First-principles data

Q: What does LDA on r2SCAN+rVV10 geometries give for a vacuum-separated HfO2 (001) slab containing 2 cation planes and constructed from the non-centrosymmetric orthorhombic structure (space group Pca2_1) (polar axis c, 1×2 cell, with 1 × (O²⁻ added on the positive face and O²⁻ taken off on the negative face) per 52 Å² cell, faces named by its polarization as cut) (remark: not checked against measurements)?
A: The E(parent bulk) − E(monoclinic P21/c bulk) is 48.6 meV per cation.

Task: estimate the HSE06 on r2SCAN+rVV10 geometries result for a vacuum-separated Hf0.5Zr0.5O2 (001) slab containing 8 cation planes and constructed from the non-centrosymmetric orthorhombic structure (space group Pca2_1) (polar axis c, Hf and Zr in alternate planes, bare, faces named by its polarization as cut) (remark: not checked against measurements).
Answer: E(parent bulk) − E(monoclinic P21/c bulk) 67.1 meV per cation

Q: What does LDA on r2SCAN+rVV10 geometries give for a vacuum-separated ZrO2 (111) slab containing 5 cation planes and constructed from the non-centrosymmetric orthorhombic structure (space group Pca2_1) (polar axis c, with 1 × (O replaced by 2 F) on each face per 46 Å² cell) (remark: not checked against measurements)?
A: The E(parent bulk) − E(monoclinic P21/c bulk) is 40.1 meV per cation.